crystal  symmetry  case  method  result
Ti₂W (110) surface  I4/mmm, No. 139  13.5 Å film  HSE06  density of states within about 0.2 eV of the Fermi energy 1.002 states/eV per atom
Pt6AgIn  P4/mmm  neutral In vacancy, 32-atom cell, from the pure elements  r2SCAN  defect formation enthalpy ΔH_f 2.54 eV
Ti₂NiAs (010) surface  P2₁/m, No. 11  7.1 Å film  PBEsol  γ_surf 2.12 J/m^2
Ga₆NP₂As₃  Pm, No. 6  S substitutional on N (S_N), 1 in 4  r2SCAN  energy of substitution -1.86 eV